| formula | system | method | remark | tantalum 4f7/2 electron binding energy below the Fermi level after calibration against a single experimental peak [eV] |
|---|---|---|---|---|
| distorted cubic TaN(100) without adsorbates | surface Ta atom (bonded to 5 N, and to O of the adsorbate; 0.5 Å below the adsorbate-free surface's top heavy atom; one of 2 alike) beside intact adsorbed O2, coverage 0.65 per nm² | PBEsol ΔSCF on r²SCAN+rVV10 geometries | its lab check passed, but had no case like this; the thin slab distorts; the surface is metastable, as it has a lower form; the slab is probably too thin, so it may be 0.4 eV off; its calibration, in a metal, may not carry over; at best metastable, as a reacted form is lower | 23.71 |